A neutral Nb-on-Ta antisite in TaNbO5 (C2/m) (28-atom cell, from the pure elements) was studied in PBEsol, where its ΔE_f equals 0.76 eV.
an Y2Sc3N5(110) slab (I4/mmm) (7.0 Å film) was studied in PBEsol, where its VBM depth below vacuum equals 3.25 eV.
Neutral antisite Al on the Co sublattice (AlCo) (6-fold site) in Co2Al5 (P63/mmc) (28-atom cell) was studied in LDA, where its near-Fermi-level density of states (DOS, window half-width ≈ 0.4 eV) equals 0.331 states/eV per atom.
Within PBEsol, an Al-for-In substitution (AlIn) in indium antimonide (InSb) (P3m1) (1 in 18) is found to have a cell length a of 4.586 angstrom, a unit-cell edge length c of 7.554 angstrom, a mean dopant–neighbour distance over the 4 closest atoms of 2.699 angstrom and an atomic volume change ΔΩ/Ω_0 of -0.959 %.